When CuMn2Fe3(PO4)6 (P1) is calculated with r²SCAN+U shifted to the HSE06 gap, the RI (long-wavelength limit) is 2.05, the ion-clamped dielectric constant is 4.21, the real refractive index (589 nm) is 2.47, the long-wavelength Δn is 0.147, the optical birefringence at 589 nm is 0.419 and the direct absorption onset at α = 1 μm⁻¹ is 1.62 eV.
When the lithium thallium technetium chloride LiTlTcCl6 (P-31c) is calculated with r²SCAN+rVV10 shifted to the HSE06 gap, the RI (long-wavelength limit) is 2.02, the ion-clamped dielectric constant is 4.08, the real refractive index (589 nm) is 2.16, the long-wavelength Δn is 0.048, the optical birefringence at 589 nm is 0.076 and the direct absorption onset at α = 1 μm⁻¹ is 2.70 eV.
When the lithium americium chloride LiAmCl4 (I4_1/a) is calculated with r²SCAN shifted to the HSE06 gap, the RI (long-wavelength limit) is 1.80, the ion-clamped dielectric constant is 3.25, the real refractive index (589 nm) is 1.84, the long-wavelength Δn is 0.046, the optical birefringence at 589 nm is 0.062 and the constringence is 24.
When LaHAt2 (P6_3/mmc) is calculated with r²SCAN shifted to the HSE06 gap + spin-orbit coupling, the RI (long-wavelength limit) is 2.43, the ion-clamped dielectric constant is 5.91, the real refractive index (589 nm) is 2.62, the long-wavelength Δn is 0.014, the optical birefringence at 589 nm is 0.012 and the constringence is 9.3.